MgAl2H8 (P2) by derived from G0W0 with the Bethe-Salpeter equation (from r2SCAN) => calculated absolute deviation of the optical gap from 5.2 eV 0.52 eV